DFT results

Within PBE0-D3(BJ)//ωB97X-D3(BJ), the gas-phase dissociative electron attachment e⁻ + SnF2Br2 → SnFBr2⁻ + F (remark: not checked against measurements) is found to have a thermochemical threshold energy at 0 K of 0.44 eV.
Within ωB97X-D3(BJ), the transition state for the insertion reaction SiF$_4$ + SiH$_2$ → SiH$_2$FSiF$_3$ in the gas phase (on the singlet potential energy surface) is found to have a Si-F distance (breaking bond) of 1.67 Å, a Si-F Mayer bond order (breaking bond) of 0.86, a Si-Si distance (forming bond) of 2.58 Å, a Si-Si Mayer bond order (forming bond) of 0.51, a Si-F distance (forming bond) of 2.14 Å and a Si-F Mayer bond order (forming bond) of 0.28.
A vacancy of O next to a vacancy of O in alpha-quartz GeO2 (P3121) (charge -1, spin 1/2, about C2 symmetry, nucleus: O with 2 Ge at 1.72 to 1.81 Å, 4.15 Å from the atom with the most spin, mean of 2 alike) was studied in PBEsol on HSE06 geometries, where its isotropic ¹⁷O hyperfine coupling a equals -36.0 MHz, its axial ¹⁷O hyperfine coupling b (A∥ = a + 2b) equals -7.47 MHz, its quadrupole coupling eQVzz/h of ¹⁷O equals -6.78 MHz and its net spin on the atom (in its Voronoi cell) equals 0.049 electrons.
Within DFT (r2SCAN), a F-on-Al substitution in IrAl (Pm$\bar{3}$m, #221) is found to have a relaxation volume (216-site supercell) of -2.6 Å³, a distance from the defect atom to the nearest Ir atom of 2.67 Å and a Bader charge of the F defect atom of -0.74 e.
Within ωB97M-V/SMD//B3LYP-D4 with 12 explicit outer waters and a learned potential's vibrations, the aqueous conversion of [VO2(C2H3O2)(OH)]⁻ (tetrahedral, singlet, ligand bound by 1 carboxyl O) to [VO2(C2H3O2)(OH)]⁻ (trigonal bipyramidal, singlet, ligand bound by 2 carboxyl O) (ligand, in any protonation state: acetate) (remark: not checked against measurements; unsure by about 10 kJ/mol) is found to have a standard Gibbs energy change at 25 °C of 12.0 kJ/mol.
CHCOH(a) → CCOH(a) + H(a) on the Cu(111) facet was studied in r2SCAN+rVV10//rev-vdW-DF2 (remark: not checked against measurements), where its reaction energy (each species adsorbed separately) equals 0.81 eV.
Au$_2$InGa$_2$ (P6$_3$/mmc, #194) (orientation-averaged, single crystal, diffuse surface scattering (p = 0)) was studied in PBEsol + a Boltzmann size-effect model (remark: not checked against measurements; its bulk resistivity comes from a calculation that missed its lab check), where its thin-film resistivity at 295 K (5 nm thick) equals 27.0 μΩ cm, its thin-film resistivity at 295 K (10 nm thick) equals 20.6 μΩ cm, its thin-film resistivity at 295 K (20 nm thick) equals 17.2 μΩ cm and its thin-film resistivity at 295 K (50 nm thick) equals 15.2 μΩ cm.
Within DFT (r2SCAN), MgO (Fm$\bar{3}$m, #225) (under (110)[1$\bar{1}$0] shear, all other stress components relaxed) (remark: past the first instability in r2SCAN) is found to have a shortest Mg-O distance (among the unstrained crystal's neighbours, at the highest stress) of 1.96 Å and a longest Mg-O distance (among the unstrained crystal's neighbours, at the highest stress) of 2.54 Å.
Within transition-state theory on rev-vdW-DF2//r2SCAN+rVV10, isopropoxodimethylaluminium adsorbed on amorphous HfO2 with 6.7 OH per nm² (1.19 nm² cell) (remark: not checked against measurements; includes a rearrangement of the surface; one patch of a glass that a learned potential made) is found to have a Arrhenius activation energy of molecular desorption (250 °C) of 2.19 eV, a log10 of the rate constant of molecular desorption in s⁻¹ (150 °C) of -5.2, a log10 of the rate constant of molecular desorption in s⁻¹ (250 °C) of -0.2, a log10 of the rate constant of molecular desorption in s⁻¹ (350 °C) of 3.2 and a log10 of the rate constant of molecular desorption in s⁻¹ (450 °C) of 5.6.
Within PBEsol + Boltzmann transport, O/Ir(111) (fcc Ir) at 7.8 O atoms/nm² after random deposition and annealing (averaged over 2 independent structures, in-plane cell area 102 Å²) (remark: the same calculation in r2SCAN missed its lab check) is found to have a diffuseness 1 - p of electron scattering (share of drift momentum lost, 0 if specular) of 0.933 and an added resistivity times thickness per surface of a thick film of 5.48 μΩ cm nm.
Within HSE06 on r2SCAN geometries, a Ga atom (bonded to 4 O; 3.39 Å from the defect) at an O vacancy (charge +2; the missing O was bonded to 1 Ga and 2 Zn; nearest metals Zn at 1.9 Å, Ga at 2.1 Å, Zn at 2.6 Å, Zn at 2.8 Å and Zn at 3.3 Å) in amorphous InGaZnO4 (remark: such values missed their lab check; a learned potential made the glass; the sign means little, as η is near 1) is found to have a quadrupole coupling C_Q of ⁷¹Ga of -30.1 MHz.
Within rev-vdW-DF2, the reaction Al(CH3)3F* → Al(CH3)2F* + CH3* on Al-terminated γ-TiAl(110) (remark: this method puts whole depositions too far uphill) is found to have a reaction energy (each species adsorbed separately) of -0.36 eV.